## V_O with added F near the a-SiO2/a-InGaZnO4 interface, 1.2 Å into the amorphous InGaZnO4 from interface 2
r²SCAN results
remark: one site in one model; includes a wider rearrangement of the stack; a lower structure may be missing; not checked against measurements
passivation energy with respect to molecular F2 for EF at midgap of amorphous InGaZnO4 (exothermic < 0): -4.12 eV
energy of reaction for passivation from HF with 1/2 H2 given off, Fermi energy at midgap of amorphous InGaZnO4 (negative = exothermic): -1.30 eV

## missing O atom with 2 F atoms added, near the boundary of amorphous HfO2 on amorphous SiO2, 0.3 Å into the amorphous HfO2 from interface 1
HISS results
remark: one site in one model; a lower structure may be missing; not checked against measurements
passivation energy with respect to molecular F2 for EF at midgap of amorphous HfO2 (exothermic < 0): -8.58 eV
passivation energy from 2 HF with H2 as by-product, negative when exothermic, Fermi level mid-gap in amorphous HfO2: -2.50 eV

## missing O atom with 2 F atoms added, near the boundary of amorphous HfO2 on amorphous In2O3, 5.4 Å into the amorphous HfO2 from interface 1
r²SCAN results
remark: one site in one model; a nearby site is lower; a lower state of another sort isn't counted; a lower structure may be missing; not checked against measurements
passivation energy with respect to molecular F2 for EF at midgap of amorphous In2O3 (exothermic < 0): -6.63 eV
passivation energy from 2 HF with H2 as by-product, negative when exothermic, Fermi level mid-gap in amorphous In2O3: -1.00 eV

## an O vacancy with added F near the interface of Al2O3 on Si(001), 0.2 Å into the amorphous Al2O3 from interface 1, the upper (001) face of Si against Al2O3
HSE results
remark: one site in one model; not checked against measurements
ΔE_pass (molecular F2 reference, EF at Si midgap, negative if exothermic): -3.33 eV
passivation energy with HF, releasing 1/2 H2 (negative if exothermic, Fermi level at Si midgap): -0.42 eV